Calculations on Fe3Ni2Pt (space group Pmma) with rev-vdW-DF2+SOC yield a magnetization M of 1.58 μB per atom.
Calculations on CrN6Nb3Ti2 (space group P3m1) (with the lattice vectors of Hf2Nb3CrN6) with hybrid DFT (HSE06) yield a magnetization M of 0.17 μB per atom.
Calculations on Ni7W (space group Fm-3m) (ε_[111] = +0.8%, uniaxial) with DFT-PBEsol (remark: doubtful: the run may have ended in a false, metastable or unconverged electronic or spin state) yield a magnetization M of 0.03 μB per atom.
With DFT (LDA), we obtain for ReCl6 (space group P-31m) (-1% biaxial strain in the (0001) plane) a magnetization M of 0.00 μB per atom.
With DFT-PBEsol, we obtain for CoFe2Ga4Hf2Ir4Ni3 (space group Fmm2) a magnetization M of 0.36 μB per atom.
Calculations on NiPt2 (space group Immm) (AFM, alternating (110) planes) with DFT (r2SCAN) yield a magnetization M of 0.00 μB per atom.
Calculations on Ag2Cu2O3 (space group I4_1/amd) (under 6 GPa) with WC (remark: doubtful) yield a magnetization M of 0.04 μB per atom.
With DFT (r2SCAN), we obtain for C2CuK2O6 (space group Fdd2) (under 6 GPa) a magnetization M of 0.09 μB per atom.
Calculations on Fe2O6Sr (space group P6_3/mcm) (with the lattice vectors of SrRu2O6) with DFT-PBEsol yield a magnetization M of 0.67 μB per atom.
Calculations on Au2MnPt9 (space group P4/mmm) (-1.5% (100) biaxial strain) with OFR2 yield a magnetization M of 0.38 μB per atom.
Calculations on Cl6CrCuRb2 (space group P-3m1) (FM configuration) with DFT (LDA) yield a magnetization M of 0.30 μB per atom.
Calculations on MnO6PbW (space group P312) (with the lattice vectors of BaMnWO6) with DFT (r2SCAN) yield a magnetization M of 0.33 μB per atom.